DFT results

Compound	Space group	Method	Remark	Theoretical band gap [eV]
Mn2Fe4Co	C2	PBEsol	doubtful: it relaxed to a cell whose proportions differ from the given one's by over 8%	0.0